| compound | symmetry | method | result |
|---|---|---|---|
| orthorhombic Ag₇S₂ClF₂ | Imm2 | r2SCAN | per-atom electron population of the occupied F(2p) states 5.7; occupied F 2p band center relative to the valence band maximum -3.77 eV |
| orthorhombic Cu₂ZnSI₂ | Cmc2₁ | r2SCAN+rVV10 | per-atom electron population of the occupied I(5p) states 5.5; occupied I 5p band center relative to the valence band maximum -3.90 eV |
| In4SnTe7 | Pmn21 | r2SCAN+rVV10 | per-atom electron population of the occupied In(5s) states 1.1; occupied In 5s band center relative to the valence band maximum -6.06 eV; per-atom electron population of the occupied In(5p) states 1.7; per-atom electron population of the occupied Sn(5s) states 1.9; occupied Sn 5s band center relative to the valence band maximum -6.05 eV; per-atom electron population of the occupied Sn(5p) states 1.9 |
| NiCuGa2 | Pnma | r2SCAN | per-atom electron population of the occupied Ni(3d) states 8.9; occupied Ni 3d band center relative to the Fermi level -2.07 eV; per-atom electron population of the occupied Cu(3d) states 9.7; occupied Cu 3d band center relative to the Fermi level -3.49 eV; per-atom electron population of the occupied Ga(4s) states 1.2; occupied Ga 4s band center relative to the Fermi level -6.78 eV |